Formula  Symmetry  Theory  Density of states within about 0.4 eV of the Fermi level [states/eV per atom]
Sc3BiSe2  No. 71  MGGAC  0.551